NiGeTeO₆ (P-31c, #163) was studied in r²SCAN+U, where its OH* binding free energy ΔG_OH equals 1.75 eV, its η_OER equals 1.37 V, its Gibbs free energy change for converting adsorbed OH to adsorbed O equals 2.60 eV and its abs(ΔG_O* − ΔG_OH* − 1.6 eV) equals 1.00 eV.

Within r2SCAN meta-GGA, AgCdVO4 (Pnma) is found to have an OH* binding free energy ΔG_OH of 1.03 eV.

Within r²SCAN+U, MnVO4 (Cmcm) is found to have an OH* binding free energy ΔG_OH of 1.42 eV.

Within r²SCAN+U, ferrous oxide (FeO) (C2/c, #15) is found to have an OH* binding free energy ΔG_OH of 0.59 eV, a η_OER of 0.88 V and a Gibbs free energy change for converting adsorbed OH to adsorbed O of 2.11 eV.